formula	space group	method	result
Sr4HfZr3O12	P-1	r2SCAN	Sr a-axis RMS displacement at 298 K 0.083 angstrom; root-mean-square displacement of strontium atoms along b at 298 K 0.089 angstrom; 298 K rms displacement ⟨u_c²⟩^(1/2) of strontium atoms 0.086 angstrom; Hf a-axis RMS displacement at 298 K 0.056 angstrom; root-mean-square displacement of hafnium atoms along b at 298 K 0.056 angstrom; 298 K rms displacement ⟨u_c²⟩^(1/2) of hafnium atoms 0.057 angstrom
Hf3Ge2	P4/mbm	r2SCAN	298 K rms displacement ⟨u_c²⟩^(1/2) of hafnium atoms 0.068 angstrom; Hf RMS displacement ⊥ c at 298 K 0.061 angstrom; 298 K rms displacement ⟨u_c²⟩^(1/2) of germanium atoms 0.066 angstrom; Ge RMS displacement ⊥ c at 298 K 0.062 angstrom
MgTe2O5	Pbcn	r2SCAN	Mg a-axis RMS displacement at 298 K 0.089 angstrom; root-mean-square displacement of magnesium atoms along b at 298 K 0.086 angstrom; 298 K rms displacement ⟨u_c²⟩^(1/2) of magnesium atoms 0.084 angstrom; Te a-axis RMS displacement at 298 K 0.075 angstrom; root-mean-square displacement of tellurium atoms along b at 298 K 0.079 angstrom; 298 K rms displacement ⟨u_c²⟩^(1/2) of tellurium atoms 0.086 angstrom
ScPtSi	Pnma	r2SCAN	Sc a-axis RMS displacement at 298 K 0.074 angstrom; root-mean-square displacement of scandium atoms along b at 298 K 0.078 angstrom; 298 K rms displacement ⟨u_c²⟩^(1/2) of scandium atoms 0.073 angstrom; Pt a-axis RMS displacement at 298 K 0.077 angstrom; root-mean-square displacement of platinum atoms along b at 298 K 0.066 angstrom; 298 K rms displacement ⟨u_c²⟩^(1/2) of platinum atoms 0.065 angstrom
ScNbO4	Pnc2	r2SCAN	O a-axis RMS displacement at 298 K 0.075 angstrom; root-mean-square displacement of oxygen atoms along b at 298 K 0.078 angstrom; 298 K rms displacement ⟨u_c²⟩^(1/2) of oxygen atoms 0.078 angstrom
Mg2VN3	Cmc21	r2SCAN	Mg a-axis RMS displacement at 298 K 0.075 angstrom; root-mean-square displacement of magnesium atoms along b at 298 K 0.074 angstrom; 298 K rms displacement ⟨u_c²⟩^(1/2) of magnesium atoms 0.095 angstrom; V a-axis RMS displacement at 298 K 0.059 angstrom; root-mean-square displacement of vanadium atoms along b at 298 K 0.056 angstrom; 298 K rms displacement ⟨u_c²⟩^(1/2) of vanadium atoms 0.069 angstrom
Ba3Hf2MoO9	C2/m	r2SCAN+U	Ba a-axis RMS displacement at 298 K 0.078 angstrom; root-mean-square displacement of barium atoms along b at 298 K 0.078 angstrom; 298 K rms displacement ⟨u_c²⟩^(1/2) of barium atoms 0.078 angstrom; Hf a-axis RMS displacement at 298 K 0.052 angstrom; root-mean-square displacement of hafnium atoms along b at 298 K 0.052 angstrom; 298 K rms displacement ⟨u_c²⟩^(1/2) of hafnium atoms 0.052 angstrom
Zn2Fe3CrO8	R-3m	r2SCAN+U	298 K rms displacement ⟨u_c²⟩^(1/2) of oxygen atoms 0.068 angstrom; O RMS displacement ⊥ c at 298 K 0.070 angstrom
CsPO2S	P-1	r2SCAN+rVV10	O a-axis RMS displacement at 298 K 0.150 angstrom; root-mean-square displacement of oxygen atoms along b at 298 K 0.171 angstrom; 298 K rms displacement ⟨u_c²⟩^(1/2) of oxygen atoms 0.167 angstrom; S a-axis RMS displacement at 298 K 0.204 angstrom; root-mean-square displacement of sulfur atoms along b at 298 K 0.159 angstrom; 298 K rms displacement ⟨u_c²⟩^(1/2) of sulfur atoms 0.170 angstrom
Cs2ZrO3	Cmcm	r2SCAN	O a-axis RMS displacement at 298 K 0.149 angstrom; root-mean-square displacement of oxygen atoms along b at 298 K 0.138 angstrom; 298 K rms displacement ⟨u_c²⟩^(1/2) of oxygen atoms 0.131 angstrom
Tl3Sc3PaS8	R-3m	r2SCAN+rVV10	298 K rms displacement ⟨u_c²⟩^(1/2) of sulfur atoms 0.105 angstrom; S RMS displacement ⊥ c at 298 K 0.096 angstrom
YAlO3	Pnma	r2SCAN	Y a-axis RMS displacement at 298 K 0.061 angstrom; root-mean-square displacement of yttrium atoms along b at 298 K 0.060 angstrom; 298 K rms displacement ⟨u_c²⟩^(1/2) of yttrium atoms 0.062 angstrom; Al a-axis RMS displacement at 298 K 0.057 angstrom; root-mean-square displacement of aluminum atoms along b at 298 K 0.054 angstrom; 298 K rms displacement ⟨u_c²⟩^(1/2) of aluminum atoms 0.056 angstrom